At the r2SCAN level, CaBiS2Br in C2/m, no. 12 shows a formation energy from the elements of -1.46 eV/atom.
At the PBEsol level, a neutral vacancy on the Cu sublattice (V_{Cu}) (next to 4 Cu, 4 Mg and 4 Pd) in Mg2Pd3Cu3 intermetallic in Pmmm, no. 47 (32-site supercell, all Δμ = 0 relative to the elemental phases) shows a ΔE_f of 1.05 eV.